Calculated properties

chalcopyrite AlCuSe2, (100)-plane biaxial strain: +1% by SevenNet-0 (machine-learned potential) → total energy per atom referenced to zero strain 0.923 meV/atom, direction-averaged in-plane stress σip (positive for tension) 0.661 GPa